TaMoC2 (space group P4/mmm, tetragonal) / DFT (r2SCAN) / density 11.58 g/cm³ / mean distance to the nearest neighbour 2.207 Å / mean distance from Ta to its 6 nearest neighbours 2.209 Å / mean distance from Mo to its 6 nearest neighbours 2.209 Å
BaMnAs2O8 (space group C2/m), (100) surface, 4.0 Å film / HISS (remark: not the ground state) / ionization energy 7.93 eV
TlInB2O6 (space group R-3) / PBE0@PBE / calculated band gap 3.93 eV
La4PSe2S (space group I4/mmm) / DFT-PBEsol / density of states within about 0.4 eV of the Fermi level 0.497 states/eV per atom / shear modulus (Hill average) 42.43 GPa / Young's modulus (Hill average) 108.4 GPa / elastic constant C11 201.6 GPa / elastic constant C12 21.39 GPa / elastic constant C13 21.47 GPa
Sr2PdAg(110) surface (space group Fm-3m, cubic), 7.9 Å film / rev-vdW-DF2 / work function 2.85 eV
Ti11PbAl4O2 (space group Pm, monoclinic), far pair / hybrid DFT (HSE06) (remark: doubtful: it includes the strain energy of another functional's geometry) / interaction energy of the pair (negative for attraction) -0.559 eV
SrZn3 (space group Pmmn), Mg substituting for Zn (site 1 of 2), 8.33% Mg / DFT (r2SCAN) / density of states within about 0.4 eV of the Fermi level 0.453 states/eV per atom
Nb2Co7, (001) slab, about 12 Å thick, with Cu for the outermost Co / HSE12s / density of states within about 0.2 eV of the Fermi level 0.353 states/eV per atom / spin polarisation near the Fermi level 22.97 % / largest spin moment on one atom 2.203 μB
YRe4Si2(001) surface (space group P42/mnm, tetragonal), 8.2 Å film / hybrid DFT (HSE06) (remark: doubtful: it includes the strain energy of another functional's geometry) / surface energy 3.10 J/m2
TiTaRu6 (space group P4/mmm, tetragonal), neutral C_i defect, 32-atom cell / DFT-PBEsol / density of states within about 0.4 eV of the Fermi level 1.003 states/eV per atom
CaSnSe2 (space group P4/mmm, tetragonal) / PBEsol+D3(BJ) / volume 25.4 Å³/atom
Cu3NiTe3Se (space group R3m, rhombohedral) / DFT-PBEsol / volume 21.5 Å³/atom
Pt7Pd2(0001) surface (space group P-31m, trigonal), 20.3 Å film / HISS / calculated band gap 0.00 eV
MnFeB8 (space group P2/m, monoclinic) / DFT (r2SCAN) / Poisson's ratio (Hill average) 0.171 / longitudinal speed of sound in a polycrystal 11.45 km/s / transverse speed of sound in a polycrystal 7.209 km/s / elastic Debye temperature 1226 K
AuIn8Bi2, (100) slab, about 8 Å thick (on the ordered crystal's own axes) / DFT (r2SCAN) / work function 3.69 eV
Ca3N2(100) surface (space group C2/m, monoclinic), 4.9 Å film / HSE12s / calculated band gap 0.56 eV; vs experimental value: bulk Ca3N2 (α, anti-bixbyite, Ia-3): band gap 1.55 eV